Task: estimate the r²SCAN+D3(BJ) result for Cd3P2 (space group P-3m1).
Answer: D(E) averaged from about 0.2 eV below to about 0.2 eV above EF 0.112 states/eV per atom

Task: estimate the LAK result for MoReSe2Te2 (space group P3m1).
Answer: D(E) averaged from about 0.2 eV below to about 0.2 eV above EF 0.612 states/eV per atom